1. β-Si3N4(0001) with 6.0 NH2 and 6.0 NH per nm², surface N atom (bonded to 2 H and 2 Si; donating 2 H bonds to N; 1.4 Å below the adsorbate-free surface's top heavy atom) beside the adsorbed product of the step N-MoF5* + N2H4 → N-MoF4(NHNH2)* + HF (earlier: MoF6 binds at N-H and loses F as HF), coverage 0.67 per nm²: r²SCAN on r²SCAN+rVV10 geometries (remark: the product may have lower forms) Bader charge of N (ground state) -1.80 e, Bader charge of N (with the core hole, counting its charge) -1.55 e
2. dehydrated amorphous SiO₂ with strained, exposed Si sites and 1.4 free OH/nm², N atom (bonded to 2 C and Si) of intact adsorbed SiMe2(NMe2)2, adsorbed at an areal density of 0.69/nm²: r²SCAN on r²SCAN+rVV10 geometries (remark: one small patch, and a learned potential made the glass; the surface is metastable, as it has a lower form) Bader charge of N (ground state) -1.56 e, Bader charge of N (with the core hole, counting its charge) -1.34 e, adsorbate's gain of Bader electrons with the core hole (which overstates the charge transfer) 0.07
3. w-AlN, Al interstitial, charge -1, atom: N with 5 Al at 1.80 to 2.07 Å, 1.8 Å from the defect: DFT (r2SCAN) Bader charge of N (ground state) -2.56 e, change in the Bader charge of N (from the perfect crystal) -0.16 e
4. α-GaN, pair made of a Ga monovacancy and a F interstitial, charge -2, atom: N with 1 F at 1.47 Å and 3 Ga at 1.95 to 1.96 Å, 1.5 Å from the defect: DFT (r2SCAN) Bader charge of N (ground state) -0.83 e, change in the Bader charge of N (from the perfect crystal) 0.78 e
5. Si₂N₂O in Cmc2₁, no. 36, pair made of B incorporated on the Si sublattice and an O monovacancy, in the q = +1 charge state: DFT (r2SCAN) (remark: the vacancy's electrons may be shared out unevenly) Bader charge of N (one atom 1.8 Å from the defect's centre) -2.27 e, Bader charge of N (mean over 2 atoms 1.9 Å from the defect's centre) -2.26 e, Bader charge of Si (one atom 2.9 Å from the defect's centre) 3.13 e, Bader charge of Si (mean over 2 atoms 3.0 Å from the defect's centre) 3.12 e, Bader charge of Si (one atom 3.1 Å from the defect's centre) 3.12 e, Bader charge of Si (one atom 3.2 Å from the defect's centre, the lower in value of 2 sorts there) 2.95 e
6. hydroxyl-covered monoclinic HfO₂(1̄11) with OH densities of 2.3 nm⁻² (terminal) and 2.3 nm⁻² (bridging), N atom (bonded to N and O) of intact adsorbed N2O, adsorbed at an areal density of 0.76/nm²: r²SCAN on r²SCAN+rVV10 geometries (remark: less sure, as electrons probably drifted into a level that the hole pulls down) Bader charge of N (with the core hole, counting its charge) -0.35 e, adsorbate's gain of Bader electrons with the core hole (which overstates the charge transfer) 0.43
7. clean TiN(100) surface, surface N atom (bonded to 5 Ti, and to Hf of the adsorbate; 0.2 Å above the adsorbate-free surface's top heavy atom) beside intact adsorbed HfI4, adsorbed at an areal density of 0.86/nm²: r²SCAN on r²SCAN+rVV10 geometries Bader charge of N (ground state) -1.89 e, Bader charge of N (with the core hole, counting its charge) -1.56 e